HSE06 ΔSCF on r²SCAN geometries gives P on O's site in InGaZnO4 [P2/m] (Ga and Zn ordered in rows, charge -1, on the O site with 1 Zn at 1.98 Å and 3 In at 2.15 to 2.17 Å, atom: In with 5 O at 2.09 to 2.32 Å and 1 P at 2.39 Å, 2.4 Å from the defect) (remark: such values missed their lab check, which had only other elements) an In 3d XPS chemical shift vs. the equivalent site in the defect-free crystal of -0.65 eV and an In 3d core-level binding energy shift relative to the average over In sites in the perfect crystal of -0.62 eV.